First-principles data

Crystal, Case, Theory, Remark, (+/0) level's depth below the conduction band minimum [eV], (0/−) level's depth below the conduction band minimum [eV], (+/0) level relative to the valence band maximum [eV], (0/−) level relative to the valence band maximum [eV]
N on O's site in amorphous InGaZnO4 (cooled at 270 K/ps), "at an O site originally bonded to Ga at 1.84 Å, Zn at 2.05 Å, In at 2.14 Å, Zn at 2.18 Å", HISS, "a learned potential made the glass; not checked against measurements, and a related check on crystals missed; a single hole may be bound too weakly; one site in one model", 1.93, 1.50, 1.32, 1.75